Computed values

Ba2PCl (space group R-3m), carriers: holes by full matrix elements in PBEsol, on HSE06's bands -> hole mobility calculated with full matrix elements 1 cm²/(V s)